Calculated properties

Q: What does DFT-LDA give for the intermediate structure of antiparallel bilayer HfSe2 halfway between its AbC-AcB and AbC-BaC states (biaxially strained by +2%, stacking written from the bottom layer up, anion sites capitalized) (remark: not checked against measurements)?
A: The stacking energy with respect to AbC AcB is 12.57 meV per unit cell and the interlayer separation measured between the facing planes of atoms is 3.075 angstrom.

Q: What does optB88-vdW//rev-vdW-DF2 give for atomic Br adsorbed on Mo(110) precovered with 6.2 I per nm² (1.12 nm² cell) (remark: the same calculation in rev-vdW-DF2 missed its lab check on clean surfaces)?
A: The binding energy to the surface (negative if bound) is -3.41 eV and the adsorption energy difference from the bare surface (positive if weaker) is 0.61 eV.

Q: What does HSE06 on r2SCAN+rVV10 geometries give for perovskite SrTiO3 ((001) film at -0.5% biaxial strain, space group I4cm) (remark: not checked against measurements)?
A: The theoretical bandgap is 3.5 eV.

Task: estimate the r2SCAN+rVV10//rev-vdW-DF2 result for the reaction CH3NC(CH3)(O)NCH3* → Me-amd* + O* on Ni(111) (Me-amd: N,N'-dimethylacetamidinate) (remark: not checked against measurements).
Answer: reaction energy for separately adsorbed reactants and products -1.36 eV

Q: What does rev-vdW-DF2//r2SCAN+rVV10 give for the reaction Mg* + F* + Al(CH3)3(g) → Mg(CH3)* + AlF(CH3)2(g) at a top Mg atom (originally bonded to 5 F) on (110) MgF2 (1.58 nm² slab cell) (remark: not checked against measurements; a state may be metastable)?
A: The ligand-uptake reaction energy is 1.37 eV.

Task: estimate the B2GP-PLYP-D3(BJ)//ωB97X-D3(BJ) result for the gas-phase dissociation Me2CO → CH3C(O)CH2 + H (parent molecule: acetone) (remark: not checked against measurements).
Answer: bond strength (BDE, 0 K) 4.04 eV

Q: What does B2GP-PLYP-D3(BJ)//ωB97X-D3(BJ) give for the I⁻ + ZnCl⁺ ion-pair channel of gas-phase ZnClI under electron impact (remark: not checked against measurements)?
A: The thermodynamic threshold energy at 0 K is 9.23 eV.

Q: What does rev-vdW-DF2 give for CH3CH* -> CH2CH* + H* on γ-TiAl(110) with Al termination (remark: this method missed its lab check)?
A: The activation energy from the adsorbed reactant is 1.04 eV.

Task: estimate the r2SCAN meta-GGA result for the Li_Sc defect in Al3 Sc1 (space group Pm-3m, cubic).
Answer: Li Bader charge 0.86 e, local magnetic moment on Li 0.0 Bohr magnetons, relaxation volume ΔV_rel -2.5 Å^3 and minimum Li-Al distance 2.85 angstrom

Task: estimate the TASK on r2SCAN geometries result for GaAs (F-43m) with 6.25% of the As atoms replaced by S (1.4×10²¹ cm⁻³) (neutral dopants in a periodic supercell, undoped r2SCAN lattice parameters, without SOC) (remark: not checked against measurements).
Answer: electron–dopant coupling strength (RMS matrix element × cell volume, Δk = 1.11 Å⁻¹, 0.41 eV from the CB edge) 48 eV Å³

Q: What does LAK on r2SCAN geometries give for an In atom (bonded to 6 O; 2.98 Å from the defect) at an O vacancy holding two H (charge +2; as one H on metal and a hydroxyl; the missing O was bonded to 1 In, 1 Ga and 1 Zn; nearest metals Zn at 1.9 Å, Ga at 2.0 Å, In at 2.5 Å, Ga at 2.7 Å and Ga at 3.1 Å) in amorphous InGaZnO4 (remark: such values missed their lab check, which had only other elements; a learned potential made the glass; the sign means little, as η is near 1)?
A: The C_Q(¹¹⁵In) is -168 MHz.

Task: estimate the HSE06-D3(BJ)//r2SCAN+rVV10 result for the reaction Ga* + F* + Sn(acac)2(g) → Ga(acac)* + SnF(acac)(g) at the added Ga atom (originally bonded to 6 F) on GaF3(01-12) with an extra GaF3 formula unit (2.01 nm² slab cell) (remark: not checked against measurements).
Answer: ligand-uptake reaction energy -0.98 eV

Q: What does r2SCAN+rVV10 give for an isolated slab of 4 cation layers cleaved from bulk rutile TiO2 (P42/mnm) along the (110) plane (2×1 in-plane cell, uptake of 4 H2O per face per 38 Å²) (remark: not checked against measurements; some molecules are loosely bound and turn easily; sensitive to the arrangement of H)?
A: The abs(E_vac(top face) − E_vac(bottom face)) is 0.00 eV and the ionisation energy minus that of the adsorbate-free film (taken from the bulk valence band edge, mean of both sides) is -1.03 eV.

Task: estimate the a collision-limit estimate on r2SCAN-D4//PBE0-D3(BJ) result for the gas-phase reaction AuCl(N2) → AuCl + N2 (remark: not checked against measurements).
Answer: upper-bound log10 k(p→∞) at 200 °C, with k in s⁻¹ 2.2, upper-bound log10 k(p→∞) at 300 °C, with k in s⁻¹ 4.8 and upper-bound log10 k(p→∞) at 400 °C, with k in s⁻¹ 6.6

Q: What does rev-vdW-DF2 give for CH2CC(ads) → CHCC(ads) + H(ads) on Si-terminated CoSi2(111) (remark: this method missed its lab check)?
A: The activation energy from the adsorbed reactant is 1.08 eV.

Q: What does HSE06 on r2SCAN geometries give for an In atom (with a share of the trapped electrons; neighbours O at 2.10, 2.20, 2.30 and 2.42 Å; nearest metal Zn at 2.58 Å; 3.84 Å from the defect) at interstitial H (charge -1; as a hydroxyl; nearest metals Zn at 2.4 Å, Zn at 2.5 Å, Ga at 2.5 Å, Ga at 2.8 Å and In at 3.2 Å) in amorphous In-Ga-Zn oxide (In:Ga:Zn = 1:1:4) (remark: such values missed their lab check, which had only other elements; a learned potential made the glass; it may ionize in a larger cell; metals trap two of the electrons, and in HSE06 such forms are almost never as stable as charge +1; includes a lasting rearrangement of the glass)?
A: The C_Q(¹¹⁵In) is -299 MHz and the quadrupolar asymmetry is 0.30.

Task: estimate the RPBE//rev-vdW-DF2 result for cyclo[CCCHCHCHCH] on Ru/Si-terminated CsCl-type RuSi(110) (remark: the same calculation in rev-vdW-DF2 missed its lab check).
Answer: formation energy (reference species: CH4(g), H2(g)) 8.59 eV

Q: What does rev-vdW-DF2 on r2SCAN+rVV10 geometries give for one He atom in hydrogenated amorphous carbon (a-C:H) with 36% H (modelled as C96H54) (at one cell's lowest site, centred 2.92 Å from the nearest atom of the undisturbed glass, closest contact He to H 2.92 Å) (remark: not checked against measurements; the glass is a bond-switching model)?
A: The gas insertion energy E_ins (w.r.t. the free gas, negative for binding) is -0.07 eV.

Q: What does r2SCAN meta-GGA give for P on Si's site next to interstitial F in 4H-SiC (space group P63mc) (in its lowest form at each charge) (remark: the pair may not be bound; not checked against measurements)?
A: The lowest principal value of the elastic dipole tensor for q = +2, EF = E_VBM (positive = expansive) is 5.5 eV, the intermediate principal value of the force dipole tensor (elastic dipole, positive for dilation of the crystal) in the +2 charge state, EF at the valence band top is 5.7 eV and the largest elastic dipole eigenvalue at charge +2, Fermi energy at the valence-band maximum (positive if the lattice expands) is 22.4 eV.

Q: What does RPBE on rescaled r2SCAN geometries give for one P atom captured by the Al monovacancy in Al1 Ru1 (space group Pm-3m, cubic) (P with 8 Ru and 6 Al neighbors, incl. vacancy formation, μ_P from PH3 with H2 released, μ_Al from pure Al) (remark: not checked against measurements)?
A: The energy of solution ΔE_sol (ZPE not included) is 0.04 eV and the ZPE-corrected solution energy (ZPE from r2SCAN) is -0.14 eV.

Q: What does r2SCAN meta-GGA give for Sc substituting for Al at the coincidence interface of Al3Sc(111) with Si-terminated 3C-SiC(111) (substituting on the most open Al site, one antisite atom per 1.16 nm², matched at 4:13 surface cells, rotated by 13.9°, SiC strained by 4.1% and 4.1%) (remark: not checked against measurements; an idealized interface, with no sites tried inside the SiC)?
A: The E_seg relative to a substitutional site in bulk Al3Sc (negative if bound) is -0.76 eV.

Q: What does ωB97X-D3(BJ) give for gaseous Nb(OH)⁻ (quartet, anion of: hydroxoniobium)?
A: The ZPVE is 0.308 eV.

Q: What does optB88-vdW//rev-vdW-DF2 give for Al(CH3CH(CH2)CH3)Cl* and Cl* formation from Al(CH3CH(CH2)CH3)Cl2* on the IrAl(110) surface terminated by aluminum and iridium (remark: this method puts whole depositions too far uphill)?
A: The reaction energy for separately adsorbed reactants and products is 0.15 eV.

Task: estimate the r2SCAN+rVV10 result for a single Cu adatom on Ta(110) with Ag in a quarter of its top layer (remark: the added element's arrangement is assumed).
Answer: shortest adatom–Ta bond length at the saddle point of the hop with the lowest activation energy 2.46 angstrom, perpendicular height at the transition state for the most favourable hop, referenced to the clean surface's highest atom 1.89 angstrom, atoms-in-molecules (AIM) charge at the saddle point of the minimum-barrier hop -0.25 e and absolute Hirshfeld spin moment of the adatom at the saddle point of the easiest hop 0.00 Bohr magnetons